First-principles data

According to DFT (r2SCAN), Mg2Cd2ZnSe5 in Imm2 has a computed minimum direct band gap of 1.866 eV.
At the DFT-PBEsol level, rhombohedral ordered In0.8Ga0.2As0.6Sb0.4 in #160 (at 1.5 GPa) shows a cell volume per atom of 29 Å³/atom.